DFT results

| compound | symmetry | method | ⟨ωp⟩ [eV] |
|---|---|---|---|
| In₂Ti₆N | I4/mmm, No. 139 | r2SCAN, from the Fermi surface | 2.16 |